| Crystal | Space group | Theory | Result |
|---|---|---|---|
| VFe4Zn | F-43m | r2SCAN | absorption of a small sphere in water (400 to 700 nm) 12 μm²/μm³; absorption of a small sphere in water (700 to 1350 nm) 4.3 μm²/μm³ |
| NiPdAu2O4 | C2/m | r2SCAN+U | log moment slope with log volume 0.02; hydrostatic bulk modulus 152 GPa |